According to r²SCAN, ScTaAl [P4/nmm] has a Sc 3d PDOS per atom integrated over occupied states of 1.7, an occupied Sc 3d band centre relative to EF of -1.31 eV, a Ta 5d PDOS per atom integrated over occupied states of 4.1, an occupied Ta 5d band centre relative to EF of -1.75 eV, an Al 3p PDOS per atom integrated over occupied states of 2.6 and an occupied Al 3p band centre relative to EF of -1.93 eV.

At the r²SCAN level, LaRuRh₂Ga₄ intermetallic [R3̄m] shows a La 5d PDOS per atom integrated over occupied states of 2.1, an occupied La 5d band centre relative to EF of -1.89 eV, a La 4f PDOS per atom integrated over occupied states of 0.1, an occupied La 4f band centre relative to EF of -1.51 eV, a Ru 4d PDOS per atom integrated over occupied states of 7.5 and an occupied Ru 4d band centre relative to EF of -2.23 eV.

At the r²SCAN level, the hafnium rhodium carbide Hf₃RhC [Cmcm] shows a Hf 5d PDOS per atom integrated over occupied states of 2.9, an occupied Hf 5d band centre relative to EF of -2.40 eV, a Rh 4d PDOS per atom integrated over occupied states of 8.3, an occupied Rh 4d band centre relative to EF of -2.99 eV, a C 2p PDOS per atom integrated over occupied states of 3.4 and an occupied C 2p band centre relative to EF of -3.29 eV.

According to r²SCAN+rVV10, CdSeCl [P2/m] has a Cd 4d PDOS per atom integrated over occupied states of 10, a cadmium 4d band centre (filled states only, valence band top at zero) of -8.16 eV, a Se 4p PDOS per atom integrated over occupied states of 4.5, a selenium 4p band centre (filled states only, valence band top at zero) of -2.55 eV, a Cl 3p PDOS per atom integrated over occupied states of 5.7 and a chlorine 3p band centre (filled states only, valence band top at zero) of -3.16 eV.